Computed values

Within r²SCAN+rVV10, the reaction C4H10O3P* + H2 → BuPO3H2 + H* at a full inhibitor layer of butylphosphonic acid (bound by BuPO3H2 + OH* → PC4H10O3* + H2O; 5.4 per nm²) on amorphous Al2O3 with 7.2 OH per nm² (1.11 nm² cell) (remark: one patch of a glass that a learned potential made; other bonds change too; the reference surface relaxed to a lower form; the slab has a lower form) is found to have a H-Al distance of the bond formed in the reaction, in the product geometry of 1.58 Å.